MgCdZn2Se4 (I-42m) | r2SCAN | lattice parameter a 5.825 Å | c lattice constant 11.81 Å
orthorhombic perovskite CaTiO$_3$, sulfur incorporated on the oxygen sublattice (5-fold site), on 1 of 24 sublattice sites | HSE06 | lattice parameter a 5.575 Å | unit-cell edge length b 7.619 Å | c lattice constant 5.460 Å | mean dopant-site bond length (CN = 2) 2.285 Å | change in average atomic volume 4.649 %